DFT results

HSE06 hybrid DFT gives B2Cr3V in Fmm2 (remark: doubtful: the cell and its end members may not have kept one structure) a mixing energy relative to Cr2B and V2B in the I4/mcm structure of -4.738 meV/atom.